## Rh3CuGa4(1 0 0) (I4/mmm, #139), slab thickness = 8.0 Å
HSE06 results
remark: doubtful: it includes the strain energy of another functional's geometry
E_surf: 1.4 J m⁻²

## InAl3P3Sb (R3m)
r²SCAN results
conduction-band effective mass: 0.34 m_0

## InAl3N4 (Amm2, #38), neutral Al vacancy (site 1 of 2), 32-atom simulation cell
LDA results
remark: doubtful: the moment doesn't fit the electron count, so bands are partly filled on this k-mesh
total spin moment ms of the cell: 1.852 μ_B
highest spin moment of any atom: 0.381 μ_B

## HfCu4Zn4(1 1 0) (I4/mmm, #139), slab thickness = 11.9 Å
rev-vdW-DF2 results
remark: doubtful: it includes the strain energy of another functional's geometry
E_surf: 1.3 J m⁻²